Crystal, Space group, System, Theory, Remark, Result
InIrO4(001) slab, #14, 5.2 Å film, r²SCAN, -, electron affinity 5.76 eV
Cs2As3, Fmmm, -, HSE06, -, average volume per atom 41.1 A^3/atom
W4TaS9Te, #160, "neutral W vacancy (V_W) (site 1 of 4), 45-atom cell", HSE06, -, DOS within ~0.4 eV of EF 0.129 states/eV per atom
monazite-type LaAsO4, #14, "neutral O vacancy (V_O) (site 4 of 4), 24-atom cell, from the pure elements", HSE06, -, E_f 2.47 eV
Mg2CuAl, P63/mmc, -, EAM (force field), -, shear modulus (VRH average) 12.46 GPa; VRH-averaged elastic modulus E 34.98 GPa; elastic stiffness constant C11 78.71 GPa; elastic stiffness constant C12 67.84 GPa; elastic stiffness constant C13 44.56 GPa; elastic stiffness constant C33 77.11 GPa
Ga4InNAs4(11-20) slab, #160, 7.8 Å film, r²SCAN, -, electron affinity 4.16 eV
SnZn4Au3Ca2, #115, "neutral Ca vacancy (V_Ca), 30-atom cell, from the pure elements", HSE06, doubtful: it includes the strain energy of another functional's geometry, E_f 2.89 eV
InZn4Ag3La2, #115, "neutral In-on-Ag antisite defect (In_Ag) (5-fold site), 30-atom cell, from the pure elements", HSE06, doubtful: it includes the strain energy of another functional's geometry, E_f -0.44 eV
HgBa2O2Br2(010) slab, #12, 8.5 Å film, HISS+SOC, -, electron affinity 1.57 eV
AlLaS3, #167, -, PET-MAD-S 1.6 (machine-learned potential), -, average volume per atom 20.5 A^3/atom
Cu4Pd7Ti(10-10) slab, #164, 7.4 Å film, PBEsol, -, WF 5.07 eV
SnIr6Sc5, #12, "neutral Ir-on-Sc antisite defect (Ir_Sc) (site 2 of 3), 24-atom cell", r²SCAN+SOC, -, DOS within ~0.4 eV of EF 0.431 states/eV per atom
Ti3HfSi4(010) slab, #26, 10.1 Å film, r²SCAN+rVV10, -, surface energy 2.77 J/m²
β-ZnB4O7, -, "substitutional Ge impurity at the B site (Ge_B) (site 1 of 2), 1 in 16", r²SCAN, -, "a 10.89 Å; b 6.528 Å; c-axis lattice parameter 5.334 Å; ⟨dNN⟩ (dopant site, 4-fold coordination) 1.852 Å; atomic volume change ΔΩ/Ω0 4.324 %"
VPO5, -, sheet, HSE06, -, IP 8.79 eV
AgScCs2F6, #225, "neutral Ag-on-Sc antisite defect (Ag_Sc), 40-atom cell, from the pure elements", LDA, doubtful: it includes the strain energy of another functional's geometry, E_f 11.04 eV